Calculated properties

At the r²SCAN level, Na2Dy2B2TeO10 (P21/c) (at 600 K) shows a median heat-carrier MFP of 14 nm, a median group velocity v_g of the heat carriers of 2.7 km/s and a median phonon lifetime (heat-carrying modes) of 4.0 ps.

According to r²SCAN, Cu2MgSiSe4 (I-42m) has a formation energy relative to the convex hull of 15 meV atom⁻¹, a cohesive energy of 3.68 eV atom⁻¹ and a theoretical density of 4.69 g/cm³. In the lab, Cu2MgSiSe4 (phase not stated) shows a density of 4.676 g/cm³ (single crystal, orthorhombic, calculated from X-ray cell).

At the r²SCAN level, SrCaW2O8 (I-4m2) (remark: without LO-TO splitting) shows a highest phonon wavenumber at q = 0 (without LO–TO splitting) of 984 1/cm.

At the r²SCAN level, Ba4OBr6 (P63mc) (remark: signs depend on the cell's orientation) shows a second-order non-linear optical coefficient d31 of 0.28 pm/V and a second-order non-linear optical coefficient d33 of -0.17 pm/V.